First-principles data

At the PET-OMat-S (machine-learned potential) level, N2 V1 Zr1 (space group R-3m) shows a bulk modulus of 225 GPa. According to PET-OMAD-S (machine-learned potential), Au3 I1 N1 Tl1 (space group P3m1) has a bulk modulus of 25 GPa. According to GGA-PBE, Ag1 S2 Sc1 (space group R3m) has a bulk modulus of 68 GPa. At the SevenNet-l3i5+D3(BJ) (machine-learned potential) level, Ge1 Hf2 O8 Si1 (space group I-4) shows a bulk modulus of 235 GPa. At the PET-OMAD-S (machine-learned potential) level, Mg1 N2 Zn2 (space group P-3m1) shows a bulk modulus of 138 GPa. At the AM05 level, Ge1 Si1 (space group R-3m) shows a bulk modulus of 80 GPa. According to PET-OMAD-S (machine-learned potential), Ag1 Cl5 Li4 (space group R-3m) has a bulk modulus of 36 GPa. At the MACE-MPA-0 (machine-learned potential) level, Ga2 In1 Lu1 O6 (space group Cm) shows a bulk modulus of 122 GPa. According to GGA-PBE, Br1 I1 K2 (space group P4/mmm) has a bulk modulus of 14 GPa. In experiments on Cl1 Tl1 (Pm-3m), the bulk modulus is 23.5 GPa. According to PET-OMAD-S (machine-learned potential), Cl1 Tl1 (space group Fm-3m) has a bulk modulus of 23 GPa. Measurements on Co (Fm-3m) find a bulk modulus of 187 GPa (fcc). According to GGA-PBE, fcc Co has a bulk modulus of 210 GPa. According to MACE-MPA-0 (machine-learned potential), Cu3 Ga1 In2 O6 (space group C2/m) has a bulk modulus of 122 GPa. At the MACE-MPA-0 (machine-learned potential) level, Co3 Mo1 Pt3 Ti1 (space group P-4m2) shows a bulk modulus of 242 GPa. At the SevenNet-l3i5 (machine-learned potential) level, As2 Cd1 Sn1 (space group P-4m2) shows a bulk modulus of 48 GPa. According to MACE-MPA-0 (machine-learned potential), Hf1 N3 Ru1 Ti1 (space group P3m1) has a bulk modulus of 157 GPa. As measured, K (Im-3m) has a bulk modulus of 3.1 GPa (293 K). At the vdW-DF level, K (space group Im-3m) shows a bulk modulus of 7 GPa. When Cd1 Se1 (P63mc) is measured, the bulk modulus is 53 GPa. At the PBE+D3(BJ) level, Cd1 Se1 (space group P3221) shows a bulk modulus of 22 GPa. At the r2SCAN meta-GGA level, La1 Pb1 Sc1 (space group I4/mmm) shows a bulk modulus of 57 GPa. At the GGA-PBEsol level, N1 Pa1 (space group P63mc) shows a bulk modulus of 142 GPa. According to GFN1-xTB (tight binding), Pb1 Si6 Sn1 (space group P-42m) has a bulk modulus of 73 GPa. In the lab, Al1 B2 (P6/mmm) shows a bulk modulus of 170 GPa. According to PET-OMAD-S (machine-learned potential), Al1 B2 (space group P6/mmm) has a bulk modulus of 185 GPa. At the SevenNet-0+D3(BJ) (machine-learned potential) level, H4 Li3 Na1 (space group Pmmm) shows a bulk modulus of 50 GPa. At the MACE-MPA-0 (machine-learned potential) level, Ge5 Pb1 (space group P3m1) shows a bulk modulus of 56 GPa. At the PET-OMat-S (machine-learned potential) level, Ta1 V1 W2 (space group P2/m) shows a bulk modulus of 234 GPa. At the PET-OMat-S (machine-learned potential) level, B1 Pt4 Y1 (space group P6/mmm) shows a bulk modulus of 182 GPa. At the PET-MAD-S 1.6 (machine-learned potential) level, Sc5AlN6 (space group C2/m) shows a bulk modulus of 206 GPa. According to GGA-PBEsol, Al4 N2 P1 Sb1 (space group Pmm2) has a bulk modulus of 110 GPa. At the PBE+D3 level, Al1 As1 Ga1 Sb1 (space group P3m1) shows a bulk modulus of 57 GPa. According to GGA-PBEsol, Al2 Cu1 Ru1 (space group P4/mmm) has a bulk modulus of 171 GPa. According to GGA-PBE, Fe1 Mn1 Pd6 (space group Fm-3m) has a bulk modulus of 161 GPa. At the GGA-PBEsol level, rock-salt YN (space group Fm-3m) shows a bulk modulus of 171 GPa. According to PET-OMat-S (machine-learned potential), Mn1 Mo1 O6 Sr2 (space group P4/mmm) has a bulk modulus of 127 GPa.